First-principles data

compound	space group	case	theory	machine-learning force field (MLFF) adsorption energy ΔE$_{ads}$ of H at a geometry relaxed only with the MLFF [eV]	CH$_{3}$ adsorption energy from a machine learning potential (structure relaxed with that potential, not DFT) [eV]	E$_{ads}$(H) − E$_{ads}$(CH$_{3}$) (ML potential energies and geometry, not DFT-relaxed) [eV]
NdRhSn2	Cmcm	(010) surface	learned potential, on a structure that it relaxed and DFT didn't	-0.09	0.71	-0.80